DFT results

cubic Na3SbSe4
functional: DFT (PBE)
remark: doubtful
direction-averaged optical dielectric constant: 6.014
directionally averaged long-wavelength refractive index: 2.452

Cu3TaSe2S2 (Cmm2)
functional: DFT (r2SCAN)
direction-averaged optical dielectric constant: 6.221
directionally averaged long-wavelength refractive index: 2.494

tetragonal SiGe5N8 (I-4, No. 82)
functional: DFT (PBEsol)
direction-averaged optical dielectric constant: 5.597
directionally averaged long-wavelength refractive index: 2.366
ne − no: -0.003

cubic Li4Cl3F (Pm-3m, No. 221)
functional: DFT (r2SCAN)
direction-averaged optical dielectric constant: 2.636
directionally averaged long-wavelength refractive index: 1.623
ne − no: 0.000